compound  symmetry  case  functional  remark  result
W₂CoB₂  Immm  -  PBEsol  not checked against measurements  ballistic conductance per area (across the (111) plane) 0.720 ×10¹⁵ S/m²; ballistic conductance per area (mean over all planes) 0.700 ×10¹⁵ S/m²
Li₂AuSb  F4̄3m  r²SCAN geometry  PBEsol  the lattice has imaginary phonons at 295 K in one or more functionals  ballistic conductance per area (across the (001) plane) 0.135 ×10¹⁵ S/m²; ballistic conductance per area (across the (110) plane) 0.128 ×10¹⁵ S/m²; ballistic conductance per area (across the (111) plane) 0.124 ×10¹⁵ S/m²
Zr₂Al  I4/mcm  -  HSE06  not checked against measurements  ballistic conductance per area (across the (001) plane) 0.598 ×10¹⁵ S/m²; ballistic conductance per area (across the (100) plane) 0.451 ×10¹⁵ S/m²; ballistic conductance per area (across the (110) plane) 0.451 ×10¹⁵ S/m²; ballistic conductance per area (across the (101) plane) 0.608 ×10¹⁵ S/m²; ballistic conductance per area (across the (111) plane) 0.575 ×10¹⁵ S/m²; ballistic conductance per area (mean over all planes) 0.538 ×10¹⁵ S/m²
Hf5Sn4  P63/mcm  r2SCAN structure  LAK  -  ballistic conductance per area (across the (0001) plane) 0.429 ×10¹⁵ S/m²; ballistic conductance per area (across the (10-10) plane) 0.265 ×10¹⁵ S/m²; ballistic conductance per area (across the (11-20) plane) 0.269 ×10¹⁵ S/m²; ballistic conductance per area (across the (10-11) plane) 0.383 ×10¹⁵ S/m²
Ag  -  -  r2SCAN with spin–orbit coupling  not checked against measurements  ballistic conductance per area (across the (001) plane) 0.856 ×10¹⁵ S/m²; ballistic conductance per area (across the (110) plane) 0.907 ×10¹⁵ S/m²; ballistic conductance per area (across the (111) plane) 0.865 ×10¹⁵ S/m²; ballistic conductance per area (mean over all planes) 0.881 ×10¹⁵ S/m²
La₄RuCd  F4̄3m  r²SCAN geometry  r2SCAN  -  ballistic conductance per area (across the (001) plane) 0.198 ×10¹⁵ S/m²; ballistic conductance per area (across the (110) plane) 0.197 ×10¹⁵ S/m²; ballistic conductance per area (across the (111) plane) 0.197 ×10¹⁵ S/m²
Y₄PtGa₁₂  Im3̄m  r²SCAN geometry  HSE06  -  ballistic conductance per area (across the (001) plane) 0.268 ×10¹⁵ S/m²; ballistic conductance per area (across the (110) plane) 0.267 ×10¹⁵ S/m²; ballistic conductance per area (across the (111) plane) 0.274 ×10¹⁵ S/m²
LaZnGa  P6₃/mmc  r²SCAN geometry  HSE06  -  ballistic conductance per area (across the (0001) plane) 0.166 ×10¹⁵ S/m²; ballistic conductance per area (across the (10-10) plane) 0.243 ×10¹⁵ S/m²; ballistic conductance per area (across the (11-20) plane) 0.253 ×10¹⁵ S/m²; ballistic conductance per area (across the (10-11) plane) 0.241 ×10¹⁵ S/m²
Hf6PtAl2  P-62m  r2SCAN structure  LAK  -  ballistic conductance per area (across the (0001) plane) 0.899 ×10¹⁵ S/m²; ballistic conductance per area (across the (10-10) plane) 0.204 ×10¹⁵ S/m²; ballistic conductance per area (across the (11-20) plane) 0.205 ×10¹⁵ S/m²; ballistic conductance per area (across the (10-11) plane) 0.813 ×10¹⁵ S/m²
Mo₃Pt₂N  P4₁32  r²SCAN geometry  r2SCAN  -  ballistic conductance per area (across the (001) plane) 0.110 ×10¹⁵ S/m²; ballistic conductance per area (across the (110) plane) 0.105 ×10¹⁵ S/m²; ballistic conductance per area (across the (111) plane) 0.107 ×10¹⁵ S/m²
Pd₂As  P6̄2m  r²SCAN geometry  r2SCAN with spin–orbit coupling  -  ballistic conductance per area (across the (0001) plane) 0.473 ×10¹⁵ S/m²; ballistic conductance per area (across the (10-10) plane) 0.514 ×10¹⁵ S/m²; ballistic conductance per area (across the (11-20) plane) 0.517 ×10¹⁵ S/m²; ballistic conductance per area (across the (10-11) plane) 0.483 ×10¹⁵ S/m²
hexagonal ZrP  -  r²SCAN geometry  HSE06  -  ballistic conductance per area (across the (0001) plane) 0.229 ×10¹⁵ S/m²; ballistic conductance per area (across the (10-10) plane) 0.308 ×10¹⁵ S/m²; ballistic conductance per area (across the (11-20) plane) 0.315 ×10¹⁵ S/m²; ballistic conductance per area (across the (10-11) plane) 0.305 ×10¹⁵ S/m²
SrSn₄  Cmcm  r²SCAN meta-GGA geometry, axes labelled b, c, a from longest to shortest  LAK  -  ballistic conductance per area (across the (001) plane) 0.462 ×10¹⁵ S/m²; ballistic conductance per area (across the (100) plane) 0.583 ×10¹⁵ S/m²; ballistic conductance per area (across the (010) plane) 0.477 ×10¹⁵ S/m²; ballistic conductance per area (across the (110) plane) 0.572 ×10¹⁵ S/m²; ballistic conductance per area (across the (101) plane) 0.549 ×10¹⁵ S/m²; ballistic conductance per area (across the (011) plane) 0.459 ×10¹⁵ S/m²
B2 NiAl  Pm3̄m  -  TASK  not checked against measurements  ballistic conductance per area (across the (001) plane) 0.972 ×10¹⁵ S/m²; ballistic conductance per area (across the (110) plane) 1.02 ×10¹⁵ S/m²; ballistic conductance per area (across the (111) plane) 1.07 ×10¹⁵ S/m²; ballistic conductance per area (mean over all planes) 1.02 ×10¹⁵ S/m²
TiIrGe  Pnma  r²SCAN geometry, b < a < c setting  HSE06  -  ballistic conductance per area (across the (111) plane) 0.427 ×10¹⁵ S/m²
B33 HfPt  Cmcm  r2SCAN structure, axes a < c < b  PBEsol  the lattice has imaginary phonons at 295 K in one or more functionals  ballistic conductance per area (across the (111) plane) 0.486 ×10¹⁵ S/m²